Crystal  Method  Remark  Minimum energy thermochemically required for the reaction at 0 K [eV]
the gas-phase dissociative ionization e⁻ + BMeEt → BMe⁺ + C2H5 + 2 e⁻  CCSD(T)//ωB97X-D3(BJ)  not checked against measurements  11.78
gas-phase reaction e + CFClBr → CFBr + Cl⁺ + 2e  B2GP-PLYP-D3(BJ)//ωB97X-D3(BJ)  not checked against measurements  15.50
electron-induced ion-pair dissociation of gaseous Ir(CO)$_{3}$(NO) into NO⁺ and Ir(CO)$_{3}$⁻  B2GP-PLYP-D3(BJ)//ωB97X-D3(BJ)  not checked against measurements  9.07
the gas-phase dissociative ionization e⁻ + BMe2(PH3) → BMe2 + PH3⁺ + 2 e⁻  PBE0-D3(BJ)//ωB97X-D3(BJ)  not checked against measurements  10.79